Calculated properties

transition state for gas-phase ligand exchange between IrCl(CO)<sub>3</sub> and Al(C<sub>2</sub>H<sub>5</sub>)<sub>3</sub> to give Ir(C<sub>2</sub>H<sub>5</sub>)(CO)<sub>3</sub> and Al(C<sub>2</sub>H<sub>5</sub>)<sub>2</sub>Cl, on the singlet surface by ωB97X-D3(BJ) → r(Al–Cl) for the bond being formed 2.30 Å, MBO(Al···Cl) for the bond being formed 0.56
intermediate in the gas-phase formation of SnClI and AlClI<sub>2</sub> from SnCl<sub>2</sub> and AlI<sub>3</sub> via ligand exchange, singlet spin state, old bonds retained alongside the new by ωB97X-D3(BJ) → r(Al–Cl) for the bond made in the reaction 2.23 Å, Al–Cl Mayer BO (bond made in the reaction) 0.77